Calculated properties

When GdS2 (space group P21/c) is calculated with r2SCAN+rVV10, the bulk modulus B0 is 87 GPa.